When the F_Ni defect 1.6 Å beneath the Ni/Si-terminated (010) surface of NiSi (F relaxes to an off-site position, axes chosen so that b < a < c) is calculated with RPBE on rescaled rev-vdW-DF2 geometries (remark: the same calculation in rev-vdW-DF2 missed its lab check on pure metals; metastable, as the impurity lies over 1 eV lower away from the site), the energy to replace nickel with fluorine, using ferromagnetic solid nickel and gas-phase HF minus ½ H2 as reservoirs is 3.70 eV and the segregation energy ΔE_seg referenced to a like site 5.0 Å beneath the surface (negative values favour this site) is 0.07 eV. When a C atom (in C2H6FSi; bonded to 3 H and Si; one of 2 alike) of reacted SiMe3F (split into C2H6FSi (on Al and O) and CH3 (on Al)) on bare (0001) surface of α-Al2O3 (areal coverage of 0.73 per square nanometer) is calculated with r²SCAN+rVV10 (remark: other products may be lower), the length of the C–H bond is 1.09 Å, the length of the C–Si bond is 1.85 Å and the height above the topmost non-hydrogen atom of the adsorbate-free surface is 2.8 Å. We ran r2SCAN on an O atom (bonded to 1 In, 1 Ga and 1 Zn; to 1 In, 2 Ga and 1 Zn without the defect; 3.97 Å from the defect) at interstitial H (charge -1; as a hydroxyl; nearest metals Ga at 2.4 Å, Zn at 2.5 Å, Zn at 2.6 Å, Ga at 2.8 Å and Ga at 3.0 Å) in amorphous phase of In-Ga-Zn-O with 1:1:4 cation stoichiometry (remark: such values missed their lab check; a learned potential made the glass; it may ionize in a larger cell; metals trap two of the electrons, and in HSE06 such forms are almost never as stable as charge +1) and found that its C_Q (e²qQ/h) of ¹⁷O is 3.78 MHz and its EFG asymmetry parameter η is 0.25. When the reaction Ru(tmm)(CO)3 → Ru(tmm)(CO)2* + CO (Ru(tmm)(CO)3 = tricarbonyl(trimethylenemethane)ruthenium) at a full inhibitor layer of acetylacetone (enol) (bound by Hacac + NH2* → C5H7O2* + NH3; 3.4 per nm²), less one molecule per cell, on amorphous Si3N4 with 4.3×10¹⁴ cm⁻² NH2 and 4.3×10¹⁴ cm⁻² NH (at a gas pressure of 10 Pa, in a 1.16 nm² simulation cell) is calculated with transition-state theory on HSE06-D3(BJ)//r²SCAN+rVV10 (remark: not checked against measurements; from a constrained structure, not a true saddle; its edge-sharing tetrahedra may be unusually reactive; one patch of a glass that a learned potential made; the slab has a lower form; with estimated vibrations), the log₁₀ of the net reaction rate per surface site (s⁻¹) at 150 °C, side reactions ignored is -17.5, the log₁₀ of the net reaction rate per surface site (s⁻¹) at 250 °C, side reactions ignored is -14.2 and the log₁₀ of the net reaction rate per surface site (s⁻¹) at 350 °C, side reactions ignored is -11.9. When a free-standing (100) film of 8 cation layers cut from body-centred tetragonal (P42/mnm) AlN (hkl relative to a 5.3 Å × 5.3 Å × 3.1 Å cell, unpassivated) is calculated with r²SCAN+rVV10 (remark: not checked against measurements; the k-mesh can miss a band edge), the mean electron affinity χ of the two faces, referenced to the bulk conduction band minimum is 1.72 eV. We ran HSE06 ΔSCF on r²SCAN+rVV10 geometries on a C atom (bonded to 3 H and C) of intact adsorbed EtSH on hydroxylated monoclinic HfO2(-111), with 2.3 terminal OH and 2.3 bridging OH per nm² (coverage 0.76 per nm²) (remark: not checked against measurements) and found that its C 1s core-electron binding energy shift (ΔCEBE) from C bonded to 3 H and C in an isolated EtSH molecule is -0.70 eV. We ran transition-state theory on rev-vdW-DF2//r²SCAN+rVV10 on tricarbonyl(trimethylenemethane)ruthenium adsorbed on a full inhibitor layer of butylphosphonic acid (bound by BuPO3H2 → PC4H10O3* + H*; 3.8 per nm²), less one molecule per cell, on clean C54-TiSi2(001) (at a gas pressure of 10 Pa, in a 1.57 nm² simulation cell) (remark: not checked against measurements; the slab has a lower form; with estimated vibrations) and found that its log10 of the fractional coverage of physisorbed or chemisorbed intact molecules in equilibrium with the gas at 250 °C, not counting reactions is -9.3. When polar orthorhombic (Pca21) Hf0.5Zr0.5O2 with Ga on 3.12% of the cation sites and Ta on 3.12% of the cation sites (stress-free, one quasi-random Hf15Zr15GaTaO64 cell, lowest unconstrained path found for polarization reversal in 32 formula units) is calculated with HSE06 on r²SCAN+rVV10 geometries, the computed band-gap energy (at the transition state) is 5.63 eV. We ran harmonic transition-state theory on RPBE//rev-vdW-DF2 on CH3N(CH3)CHC(CH2)O(ads) → CH3N(CH2)CHC(CH2)O(ads) + H(ads) on Ni-terminated δ-Ni2Si(100) (axes b < a < c) and found that its decadic logarithm of the forward rate coefficient in s⁻¹ at 200 °C is 2.6, its decadic logarithm of the forward rate coefficient in s⁻¹ at 300 °C is 4.4, its decadic logarithm of the forward rate coefficient in s⁻¹ at 400 °C is 5.8 and its log10 of the reverse rate coefficient in s⁻¹ per surface site at 300 °C, for unit coverages of the reacting species is 7.2. We ran ωB97M-V without VV10//ωB97X-D3(BJ) on gaseous Ru(dmbd)(CO) (name: carbonyl(2,3-dimethylbutadiene)ruthenium) (remark: not checked against measurements) and found that its static electronic polarizability (α_xx + α_yy + α_zz)/3 is 18.5 Å3. We ran LAK on r²SCAN geometries on a Zn atom (bonded to 3 O; to 4 O without the defect; 1.34 Å from the defect) at an O vacancy holding one H (charge -1; as H on metal; the missing O was bonded to 4 Zn; nearest metals Zn at 1.3 Å, Zn at 1.7 Å, Zn at 1.7 Å, Zn at 2.8 Å and In at 3.3 Å) in amorphous ternary oxide containing indium and zinc in a mole ratio of 1 to 3 (remark: such values missed their lab check; a learned potential made the glass; it may ionize in a larger cell; metals trap two of the electrons, and in HSE06 such forms are almost never as stable as charge +1; includes a lasting rearrangement of the glass) and found that its ⁶⁷Zn quadrupole coupling constant (C_Q) is 31.8 MHz. When a C atom (in C3H7Cl2Si; bonded to 3 H and C) of reacted Si(nPr)Cl3 (split into C3H7Cl2Si (on O) and Cl (on Si)) on dried a-SiO2 slab with a free OH coverage of 1.4 nm⁻² and strained Si exposed at the surface (areal coverage of 0.69 per square nanometer) is calculated with PBEsol ΔSCF on r²SCAN+rVV10 geometries (remark: not checked against measurements; one small patch, and a learned potential made the glass; the surface is metastable, as it has a lower form; other products may be lower), the core-level C 1s binding-energy shift (relative to C bonded to 3 H and C in gaseous Si(nPr)Cl3) is -0.37 eV. We ran B2GP-PLYP-D3(BJ)//ωB97X-D3(BJ) on gaseous WO(NMe2)2 (name: bis(dimethylamido)oxotungsten) (remark: not checked against measurements) and found that its ionization energy without geometry relaxation is 6.32 eV, its adiabatic IE is 6.29 eV, its electron affinity E(optimized neutral) − E(optimized anion) is 0.17 eV and its negative-ion vertical detachment energy is 1.05 eV. We ran PBE0-D3(BJ)//ωB97X-D3(BJ) on the gas-phase ion-pair formation e⁻ + SiMe2(OtBu) → SiMe2⁻ + OtBu⁺ (rearranged) + e⁻ (remark: not checked against measurements) and found that its thermodynamic energy threshold E_thr at 0 K is 9.18 eV. We ran ωB97X-D3(BJ) on an intermediate of the gas-phase ligand exchange Ni(CH2CHCH2)Cp + BH3 → NiHCp + BH2CH2CHCH2 (singlet spin state, old bonds retained alongside the new) and found that its ΔS with respect to the free reactants at 298 K and 1 bar is -155.5 J/(mol K), its length of the extra nickel-boron bond connecting the two reaction partners is 2.32 Å, its Mayer bond index of the additional Ni–B bond joining the two reactants is 0.28 and its Hirshfeld fragment charge (first reactant) is 0.25 e. We ran ωB97X-D3(BJ) on gaseous HOCO (name: hydroxyformyl radical) and found that its d(O-H) is 0.975 Å, its shortest C–O bond length is 1.181 Å and its r_max(C–O) is 1.327 Å. We ran ωB97X-D3(BJ) on gaseous HfCl4(OMe2)⁺ (doublet, cation of: tetrachloro(dimethyl ether)hafnium) and found that its largest chlorine–hafnium–oxygen bond angle is 148 deg. When polar orthorhombic (Pca21) ZrO2 with La on 3.12% of the cation sites, Y on 3.12% of the cation sites and compensating vacancies on 1.56% of the O sites (stress-free, one quasi-random Zr30LaYO63 cell) is calculated with LDA (remark: not checked against measurements), the a-axis length is 5.228 Å, the lattice constant b is 5.032 Å and the c is 5.063 Å. We ran r²SCAN with HSE06 band edges on interstitial ruthenium (Ru_i) in B-Ta2O5 (optimal growth conditions for doping, Ru at 0 eV on a chemical-potential scale where the pure element is 0) (remark: a lower state may be missing; not checked against measurements) and found that its energy of formation for net charge +3 with the electron chemical potential at the VBM is -6.59 eV, its energy of formation for net charge +2 with the electron chemical potential at the VBM is -4.40 eV, its energy of formation for net charge 0 with the electron chemical potential at the VBM is 3.60 eV and its formation energy (E_F = E_g/2) is 0.34 eV. When a two-atom system of uncharged Ti and Ga in free space (lowest state identified, atoms colliding head-on, vs. initial relative kinetic energy) is calculated with scalar-relativistic r²SCAN (remark: not checked against measurements; r2SCAN's free Ti atom has a configuration that isn't the lowest in CCSD(T)), the r_min(E = 1 eV) is 1.885 Å, the r_min(E = 3 eV) is 1.760 Å, the r_min(E = 10 eV) is 1.521 Å, the r_min(E = 30 eV) is 1.262 Å and the r_min(E = 100 eV) is 0.988 Å. When an In atom (bonded to 6 O; 2.78 Å from the defect) at an O vacancy (charge +2; the missing O was bonded to 2 In, 1 Ga and 1 Zn; nearest metals In at 2.0 Å, Zn at 2.1 Å, Ga at 2.3 Å, In at 2.8 Å and In at 2.8 Å) in a-InGaZnO4 obtained at a quenching rate of 3 K ps⁻¹ is calculated with LAK on r²SCAN geometries (remark: such values missed their lab check, which had only other elements; a learned potential made the glass; includes a lasting rearrangement of the glass), the ¹¹⁵In C_Q is 323 MHz. When an In atom (bonded to 6 O at 2.12 to 2.61 Å) in amorphous phase of In-Ga-Zn-O with 4:1:1 cation stoichiometry (defect-free, melt-quenched sample 3) is calculated with r²SCAN with semicore states (remark: such values missed their lab check, which had only other elements; a learned potential made the glass; the sign means little, as η is near 1), the ¹¹⁵In C_Q is 177 MHz. When NH3(ads) → NH2(ads) + H(ads) on Ru(0001) at an O precoverage of 11.8 nm⁻² (surface cell area 1.02 nm²) is calculated with harmonic transition-state theory on RPBE//rev-vdW-DF2, the decadic logarithm of the forward rate coefficient in s⁻¹ at 200 °C is -5.8, the decadic logarithm of the forward rate coefficient in s⁻¹ at 300 °C is -2.4, the decadic logarithm of the forward rate coefficient in s⁻¹ at 400 °C is 0.0 and the log10 of the reverse rate coefficient in s⁻¹ per surface site at 300 °C, for unit coverages of the reacting species is 10.5. When the change from [WO2(OH)2(H2O)2] (distorted octahedron, spin multiplicity 1) to [WO2(OH)2(H2O)] (trigonal bipyramid, spin multiplicity 1) in aqueous medium (stoichiometry completed with H₂O(l)) is calculated with r²SCAN-D4/SMD//B3LYP-D4 with no outer waters (remark: not checked against measurements), the Gibbs energy change under standard-state conditions at 25 °C is 3.3 kJ/mol.